Q: What does Boltzmann transport with scattering in proportion to the density of states (r2SCAN's bands fitted to HSE06's, with spin-orbit coupling) give for monoclinic TiS<sub>3</sub> in P2<sub>1</sub>/m, no. 11 (temperature: 600, bands: hse06, doping: 21)?
A: The Seebeck coefficient at 600 K and an electron concentration of 10²¹ cm⁻³ with a scattering rate proportional to the density of states is -22 uV/K and the p-type Seebeck coefficient S (p = 10²¹ cm⁻³, T = 600 K, τ⁻¹ ∝ DOS) is 28 uV/K.

Task: estimate the Boltzmann transport with scattering in proportion to the density of states (r2SCAN's bands fitted to HSE06's, with spin-orbit coupling) result for CsScTe2 in R-3m (temperature: 600, bands: hse06, doping: 21).
Answer: Seebeck coefficient at 600 K and an electron concentration of 10²¹ cm⁻³ with a scattering rate proportional to the density of states -41 uV/K

Q: What does Boltzmann transport with scattering in proportion to the density of states (r2SCAN's bands fitted to HSE06's, with spin-orbit coupling) give for tetragonal As<sub>4</sub>S<sub>4</sub> in I-42m, no. 121 (temperature: 600, bands: hse06, doping: 21)?
A: The Seebeck coefficient at 600 K and an electron concentration of 10²¹ cm⁻³ with a scattering rate proportional to the density of states is 38 uV/K and the p-type Seebeck coefficient S (p = 10²¹ cm⁻³, T = 600 K, τ⁻¹ ∝ DOS) is 14 uV/K.

Q: What does Boltzmann transport with scattering in proportion to the density of states (r2SCAN's bands fitted to HSE06's, with spin-orbit coupling) give for monoclinic Li<sub>3</sub>Ti<sub>3</sub>Ta<sub>2</sub>Co<sub>5</sub>Ge<sub>5</sub> in C2, no. 5?
A: The Seebeck coefficient at 600 K and an electron concentration of 10²¹ cm⁻³ with a scattering rate proportional to the density of states is -120 uV/K and the p-type Seebeck coefficient S (p = 10²¹ cm⁻³, T = 600 K, τ⁻¹ ∝ DOS) is 130 uV/K.

Task: estimate the Boltzmann transport with scattering in proportion to the density of states (r2SCAN's bands fitted to HSE06's, with spin-orbit coupling) result for monoclinic Li<sub>3</sub>Ta<sub>3</sub>W<sub>2</sub>Fe<sub>5</sub>Ge<sub>5</sub> in C2, no. 5.
Answer: Seebeck coefficient at 600 K and an electron concentration of 10²¹ cm⁻³ with a scattering rate proportional to the density of states 22 uV/K and p-type Seebeck coefficient S (p = 10²¹ cm⁻³, T = 600 K, τ⁻¹ ∝ DOS) 91 uV/K

Q: What does Boltzmann transport with scattering in proportion to the density of states (r2SCAN's bands fitted to HSE06's, with spin-orbit coupling) give for Cu2O3 in Fdd2 (temperature: 600, bands: hse06, doping: 21)?
A: The Seebeck coefficient at 600 K and an electron concentration of 10²¹ cm⁻³ with a scattering rate proportional to the density of states is -75 uV/K and the p-type Seebeck coefficient S (p = 10²¹ cm⁻³, T = 600 K, τ⁻¹ ∝ DOS) is 213 uV/K.

Task: estimate the Boltzmann transport with scattering in proportion to the density of states (r2SCAN's bands fitted to HSE06's, with spin-orbit coupling) result for orthorhombic ScTi<sub>2</sub>Co<sub>2</sub>Sb<sub>3</sub> in Pmn2<sub>1</sub>, no. 31 (temperature: 600, bands: hse06, doping: 21).
Answer: Seebeck coefficient at 600 K and an electron concentration of 10²¹ cm⁻³ with a scattering rate proportional to the density of states -106 uV/K and p-type Seebeck coefficient S (p = 10²¹ cm⁻³, T = 600 K, τ⁻¹ ∝ DOS) 22 uV/K

Q: What does Boltzmann transport with scattering in proportion to the density of states (r2SCAN's bands fitted to HSE06's, with spin-orbit coupling) give for rhombohedral AgGe<sub>2</sub>SbTe<sub>4</sub> in R-3m, no. 166 (temperature: 600, bands: hse06, doping: 21)?
A: The Seebeck coefficient at 600 K and an electron concentration of 10²¹ cm⁻³ with a scattering rate proportional to the density of states is -14 uV/K and the p-type Seebeck coefficient S (p = 10²¹ cm⁻³, T = 600 K, τ⁻¹ ∝ DOS) is 42 uV/K.